1. GaN(10-10), clean except for one Mg in the nearest like top site not bonded to the site, reaction H* + H* → H2(g) (recombinative desorption) at two bonded surface atoms (Ga-H and N-H), 1.32 nm² supercell: r²SCAN+rVV10 d(H–H) at the TS (bond formed) 0.94 angstrom, transition-state interatomic distance of the Ga–H bond broken in the reaction 1.92 angstrom, transition-state interatomic distance of the N–H bond broken in the reaction 1.53 angstrom, lower bound on the imaginary frequency of the transition state 1192 cm⁻¹
2. H-covered Ge(001)-2×1 whose top layer is Si, reaction H* + H* → H2(g) (recombinative desorption) at neighbouring atoms of two dimers in one row (Si-H and Si-H), 2.56 nm² supercell: r²SCAN+rVV10 d(H–H) at the TS (bond formed) 0.82 angstrom, R(Si-H) in the transition-state geometry, shorter of the two bonds broken 2.22 angstrom, R(Si-H) in the transition-state geometry, longer of the two bonds broken 2.23 angstrom, lower bound on the imaginary frequency of the transition state 365 cm⁻¹